Calculated properties

r2SCAN+rVV10 gives CsCdInI4 (cesium cadmium indium iodide) (P2_1/m, No. 11) a heat of formation of -0.95 eV per atom.
r²SCAN gives AlB (aluminum boride) (R3m, No. 160) a heat of formation of 0.05 eV per atom.
r²SCAN gives intermetallic Sc3MgNi8 (R3m, No. 160) a heat of formation of -0.43 eV per atom.
r²SCAN predicts that CsPdTc2O8 (cesium palladium technetium oxide) (C2/m, No. 12) has a heat of formation of -1.46 eV per atom.